double perovskite barium magnesium tungstate was studied in r²SCAN, where its V_zz(Ba) equals 0.00 ×10²¹ V/m², its V_zz(Mg) equals 0.00 ×10²¹ V/m², its V_zz(W) equals 0.00 ×10²¹ V/m², its V_zz(O) equals 1.52 ×10²¹ V/m², its EFG asymmetry parameter η at the O site equals 0.00 and its magnitude of the O quadrupole coupling constant equals 0.943 MHz.